According to DFT-PBEsol, ordered Ba<sub>0.25</sub>Sr<sub>0.75</sub>CaSn (Pm, no. 6) has a ΔE<sub>mix</sub> vs. Pnma BaCaSn and Pnma SrCaSn of 2.153 meV per atom.